Calculated properties

Sn3In2O6 (I4/mmm) by SevenNet-l3i5 (machine-learned potential) (remark: doubtful: it relaxed to a cell whose proportions differ from the given one's by over 8%) => lowest optical phonon at the zone centre (negative if imaginary) -200.6 cm⁻¹